Calculated properties

With r2SCAN, we obtain for the (103) surface of Fe4CoSiB2 in I4/mcm a surface energy of 2.35 J/m2.